Computed values

ZnPdSr2N [P21/m, no. 11]; DFT-r2SCAN; magnitude of the N quadrupole coupling constant 1.09 MHz; highest-frequency N NQR line 0.949 MHz
ZnMg4Sr5 [P4/mmm, no. 123]; DFT-r2SCAN; volume-normalised absorption cross-section of a small spherical particle in water over 400–700 nm 36 μm²/μm³; volume-normalised absorption cross-section of a small spherical particle in water over 700–1350 nm 9.4 μm²/μm³